Computed values

vdW-DF-C09 run on SrLi₂O₂ [I4₁/amd] finished: average electron effective mass = 0.42 m_0
vdW-DF2 run on Pd₃CuAgSb [Pmmm], 1/1 SL finished: density of states within about 0.4 eV of the Fermi energy = 0.388 states/eV per atom
MS0 run on AuInGeSe₂S₂ [P-4], 2/2 SL (remark: doubtful: it includes the strain energy of another functional's geometry) finished: ΔE_f = -0.3 eV per atom
DFT (LDA) run on ordered Ta₀.₅Nb₀.₅Mo₃ [P4/mmm], 2/2 SL finished: calculated energy band gap = 0.0 eV
DFT (r2SCAN) run on BaCu3Si [P4/nmm] finished: density of states within about 0.4 eV of the Fermi energy = 0.470 states/eV per atom
PBEsol+DMFT run on Pt₄CoNi [P4/nmm], 2/2 SL finished: largest persistent d-electron local moment in the paramagnet = 1.326 μB, maximum short-time (τ = 0) d-shell moment = 1.799 μB, m*/m_band = 2.087
hybrid DFT (HSE06) run on wurtzite-derived Mg2SbN3 [Cmc21] finished: density = 4.374 g/cm³, average nearest-neighbour interatomic distance = 2.002 Å, cell parameter a = 10.25 Å, length of lattice vector b = 5.891 Å, cell parameter along the c axis = 5.341 Å, average bond length from Mg to its 4 closest atoms = 2.099 Å
DFT (r2SCAN) run on Rb2TiCl5 [P4/mmm] finished: ΔE_f = -2.1 eV per atom
MACE-MPA-0 (machine-learned potential) run on Mg4NiPdAl2 [P-3m1], 2 + 2 superlattice finished: mean atomic volume = 18 Å3/atom
rev-vdW-DF2 run on Ta₃Rh [Pm-3n] finished: density of states within about 0.4 eV of the Fermi energy = 0.688 states/eV per atom
PET-OMat-S (machine-learned potential) run on HgRu2P [Cmcm] finished: ΔE_f = -0.1 eV per atom
SevenNet-l3i5 (machine-learned potential) run on La₂Lu₂Si₂O [I4/mmm] finished: G_H = 33.54 GPa, VRH-averaged elastic modulus E = 89.80 GPa, C11 = 148.9 GPa, C12 = 84.36 GPa, C13 = 62.03 GPa, C33 = 128.5 GPa